Calculated properties

## Ti4SnC2Se [P-6m2]
r2SCAN results
volume: 14.2 Å³/atom